Simulation summary

atomic N adsorbed on bare Cu(110), coverage 0.93 per nm²
functional: RPBE
shortest bond from adsorbate N to surface Cu: 1.98 Å